DFT results

compound, case, functional, initial-state Al-Cl bond length for the ligand that is lost [Å], summed Wiberg-Mayer bond order to the departing ligand, inverse compliance constant of the breaking bond [N/m], Bader charge of the leaving ligand in the reactant [e], "bond snapping energy (electronic, unrelaxed fragments) [kJ mol⁻¹]"
gas-phase reaction AlCl2(acac) → AlCl(acac) + Cl, acac: acetylacetonato, PBE0-D3(BJ), 2.100, 0.88, 244, -0.83, 524
gas-phase reaction AlCl(OiPr)2 → Al(OiPr)2 + Cl, -, PBE0-D3(BJ), 2.088, 0.94, 260, -0.82, 496
the gas-phase reaction Al(SiH3)Cl2 → Al(SiH3)Cl + Cl, -, PBE0-D3(BJ), 2.091, 0.96, 256, -0.82, 483
the gas-phase reaction AlCl2(NEt2) → AlCl(NEt2) + Cl, -, PBE0-D3(BJ), 2.085, 0.94, 264, -0.82, 492
gas-phase reaction AlCl → Al + Cl, -, PBE0-D3(BJ), 2.147, 1.04, 198, -0.85, 500
gas-phase reaction AlFCl2 → AlFCl + Cl, -, PBE0-D3(BJ), 2.064, 0.98, 289, -0.80, 477